DFT results

## NTi6 (space group P-31m), (0001)-oriented surface, terminated by 3 Ti over N
r2SCAN results
work function: 4.57 eV

## F7PSn (space group P1), V_F, site 1a at 0.54 0.92 0.87
r2SCAN+rVV10 with HSE06 band edges results
remark: further charges may be stable
transition level above valence band (+1/-1): 4.05 eV
transition level below conduction band (+1/-1): 2.19 eV

## alpha-AgGaO2 (space group R-3m), Ag_i
r2SCAN with HSE06 band edges results
transition level above valence band (+1/0): 1.98 eV
transition level below conduction band (+1/0): 0.04 eV

## HgP2 (space group Pna21), As on P's site, site 4a at 0.01 0.73 0.15, in the growth that favours it most
r2SCAN with HSE06 band edges results
remark: further charges may be stable
formation energy with Fermi level at valence band top (charge +2): 0.35 eV
formation energy with Fermi level at valence band top (charge 0): 0.18 eV

## HfO6Si2 (space group C2/c), (11-1)-oriented surface, terminated by O over Si
r2SCAN results
surface energy: 1.10 J/m2

## CuInSTe (space group I2_12_12_1), (011)-oriented surface, terminated by Te over In, from the bulk band edges
r2SCAN+rVV10 results
ionization energy: 4.81 eV

## AgInS2 (space group R-3m), In_S, in the growth that favours it most
r2SCAN with HSE06 band edges results
remark: further charges may be stable
formation energy with Fermi level at valence band top (charge +3): 0.40 eV
formation energy with Fermi level at valence band top (charge +2): 1.21 eV
formation energy with Fermi level at valence band top (charge +1): 2.08 eV
formation energy with Fermi level at valence band top (charge 0): 2.98 eV

## As2HfO7 (space group P2_1/c), N_O, site 4e at 0.46 0.07 0.36, in the growth that favours it most
r2SCAN with HSE06 band edges results
remark: further charges may be stable
formation energy with Fermi level in mid gap: 4.30 eV

## CSi2V4 (space group Pbam), (100)-oriented surface, terminated by V over V and Si
r2SCAN results
surface energy: 3.07 J/m2

## CaNiSi2Zn (space group I-4m2), (001)-oriented surface, terminated by Ca over Si
r2SCAN results
work function: 2.56 eV

## S3SnSr (space group Pnma), (100)-oriented surface, terminated by S over Sr
r2SCAN results
surface energy: 0.52 J/m2

## BeCd4Se5 (space group I-4), vanadium-for-Cd substitution
r2SCAN+rVV10 with HSE06 band edges results
unpaired electrons (charge +1): 2
unpaired electrons (charge 0): 3